3-atom Fe cluster on the bare, p(2×2)-reconstructed Ge(100) surface with buckled dimers, lowest form found, including any reaction with the surface by r2SCAN+rVV10 (remark: this method missed its lab check; may include a change of the surface itself; an atom lies within the surface; the lowest form lies wholly beneath the top layer; it reacts with the surface, and a lower structure may well be missing) -> energy per atom to break the cluster up completely into isolated adatoms on the surface -0.09 eV, excess energy per atom relative to the bulk metal 0.81 eV, E$_b$/n relative to isolated gas-phase atoms (positive = bound) 4.07 eV
Ti_3/β-Si$_3$N$_4$(10$\bar{1}$0), NH$_2$ density 4.5 nm⁻², NH density 4.5 nm⁻², lowest form found, unreacted with the surface by r2SCAN+rVV10 (remark: this method missed its lab check; may include a change of the surface itself; rests on an intact structure that is metastable against reacting with the surface; the flat form isn't level) -> energy per atom to break the cluster up completely into isolated adatoms on the surface 1.14 eV, energy to remove one atom from the cluster as an isolated adatom 2.47 eV, excess energy per atom relative to the bulk metal 2.27 eV, E$_b$/n relative to isolated gas-phase atoms (positive = bound) 2.61 eV
W3 cluster adsorbed on clean GaN(10$\bar{1}$0), lowest form found, unreacted with the surface by PBEsol (remark: the same calculation in r2SCAN+rVV10 missed its lab check; the intact adatom is only metastable) -> energy per atom to break the cluster up completely into isolated adatoms on the surface 1.06 eV